With r²SCAN, we obtain for NbCoAu (space group I4mm) a DOS at the Fermi level (SOC included) of 0.32 per eV per atom.